{"formula": "SiC", "sg": "Pmma", "case": "(100) surface, 9.0 Å film", "xc": "r²SCAN", "ionization potential [eV]": 4.42, "experimental value": "SiC (cubic, F-43m): ionisation energy 7 eV (photoemission threshold)"}
{"formula": "rhombohedral MgZnSe2", "sg": "R3m", "case": "(11-20) surface, 8.2-Å-thick slab", "xc": "LDA", "ionization potential [eV]": 6.04}
{"formula": "monoclinic InTe (indium(II) telluride)", "sg": "C2/m", "case": "(110) surface, 16.6-Å-thick slab", "xc": "WC", "ionization potential [eV]": 4.97}
{"formula": "orthorhombic zinc germanium dinitride", "case": "(100) surface, 11.0-Å-thick slab", "xc": "PBE", "ionization potential [eV]": 5.48}